Calculated properties

Q: What does GGA-PBEsol give for neutral antisite Cd on the P sublattice in CsRbCd2P2 in P-3m1 (simulation box of 24 atoms)?
A: The theoretical gap between filled and empty levels is 0.000 eV.

Task: estimate the DFT-LDA result for substitutional In on the Pb site (next to 5 S and 1 Se) in ordered PbS0.75Se0.25 in Fmm2 (1 out of 16).
Answer: theoretical gap between filled and empty levels 0.000 eV